Computed values

The band of the Si-O stretch of OH bonded to Si (2 modes per cell) at the reacting site before the step O-H* + (O)2Hf(NEtMe)2* → (O)3Hf(NEtMe)* + HNEtMe (earlier: Hf(NEtMe)4 binds at O-H and loses NEtMe as HNEtMe, then the grafted group loses NEtMe as HNEtMe to another O-H) on amorphous SiO2 with 4.1 OH/nm² (in-plane cell area of 1.5 nm²) was studied in PBEsol (remark: not checked against measurements; one small patch, and a learned potential made the glass), where its out-of-plane IR intensity per cell equals 62 km/mol.